Task: estimate the r2SCAN+rVV10 result for trigonal BaCu<sub>2</sub>GeSe<sub>4</sub> (No. 152).
Answer: cell volume per atom 24.6 Å^3/atom

Task: estimate the AMSET (on r2SCAN's bands) result for monoclinic PbSn<sub>3</sub>O<sub>8</sub> (No. 3) (wavelength: 355, thickness: 2000, diameter: 50, bias: 3, gap: HSE06, bands: semilocal, hole mobility: 12.7) (remark: with an input set by hand).
Answer: μ<sub>e</sub> in the photodiode 327.5 cm² V⁻¹ s⁻¹

Q: What does r²SCAN give for PtSn2Se6 (R-3) (carriers: electrons, per-atom: 0.05)?
A: The T<sub>c</sub> at 0.05 e/atom electron doping (r2SCAN) is 0.0 K, the r2SCAN superconducting transition temperature from anisotropic theory with 0.05 added electrons per atom is 0.0 K, the electron-phonon coupling strength calculated with r2SCAN for 0.05 added electrons per atom is 0.31 and the logarithmic average phonon frequency ω<sub>log</sub> at a doping of 0.05 electrons per atom in r2SCAN is 14.0 meV.

Task: estimate the TASK result for rock-salt magnesium telluride.
Answer: calculated TASK lowest direct band gap minus fundamental band gap 1.95 eV